Computed values

Within hybrid DFT (HSE06), a C–vacancy defect pair (C$_\text{B}$–V$_\text{N}$) in h-BN (space group P6$_3$/mmc) (at the measured lattice, charge +1, spin 1/2, about C2v symmetry, nucleus: B with 3 N at 1.42 to 1.48 Å, 2.42 Å from the atom with the most spin, mean of 2 alike) (remark: in a test radical the isotropic part was over 25% off the all-electron value) is found to have a principal ¹¹B hyperfine coupling constant of smallest magnitude of 22.9 MHz, an intermediate-magnitude principal value of A(¹¹B) of 22.9 MHz, a largest-magnitude principal value of the ¹¹B hyperfine tensor of 32.2 MHz and a core contribution to A$_{iso}$(¹¹B) of -2.82 MHz.